First-principles data

We ran HSE06-D3(BJ)//r2SCAN+rVV10 with a ωB97M-V cluster correction on the reaction O-SiH2(NEt2)* + NH2 → O-SiH2(NEtCHMe)* + NH3 (hydrogen abstraction by a radical; following O-H* + SiH2(NEt2)2 → O-SiH2(NEt2)* + HNEt2; the grafted Si is bonded to one O of the surface) on α-cristobalite SiO2(101) surface with 4.9 single silanol groups/nm² (simulation cell of area 1.63 nm²) (remark: not checked against measurements) and found that its reaction energy (from the separated reactants to the separated products) is -0.66 eV, its reaction energy (from the separated reactants to the adsorbed products, before desorption) is -0.80 eV and its desorption energy of the gaseous product is 0.14 eV.
We ran LAK on r2SCAN geometries on a Ga atom (bonded to 4 O at 1.81 to 1.92 Å) (the lower in coupling of 2 such) in amorphous InGaZnO4 cooled from the melt at 3 K/ps (pristine, quenched model 2) (remark: such values missed their lab check; a learned potential made the glass) and found that its quadrupole coupling C_Q of ⁷¹Ga is -16.5 MHz.